Simulation summary

Q: What does GGA-PBEsol give for the band of the bend of OH bonded to Si (mixed with the C-C stretch of CH3 bonded to C; rock of CH3 bonded to C; 2 modes per cell) at the reacting site after the step O-SiMe3* + AlMe2(OiPr) → O-AlMe(OiPr)* + SiMe4 (earlier: SiMe3(NMe2) binds at O-H and loses NMe2 as HNMe2) on α-cristobalite SiO2(101) with 4.9 single silanols per nm² (1.6 nm² cell) (remark: not checked against measurements; the product may have lower forms; rough, from few k-points)?
A: The integrated IR absorption intensity per cell, summed over both in-plane polarisations is 35 km/mol.